Simulation summary

compound & symmetry & theory & remark & σ/τ (undoped, 300 K) [×10¹⁸ per Ω m s] & σ/τ (undoped, 600 K) [×10¹⁸ per Ω m s] & σ/τ (undoped, 900 K) [×10¹⁸ per Ω m s] \\
\hline
CdZnO2 & P-4m2 & r2SCAN + spin-orbit coupling & The undoped crystal's own electrons and holes change the coefficient by 10 μV/K or more up to 10¹⁹ per cm³ at 600 K and up to 10²⁰ at 900 K, and the second set's often at heavier doping and lower temperature too. Those values, of which some even have their sign reversed, hang on the gap, and on giving electrons and holes the same relaxation time. r2SCAN usually makes a gap too narrow. HSE06 gives these bands a gap of 1.44 eV & 0.0021 & 0.19 & 1.0 \\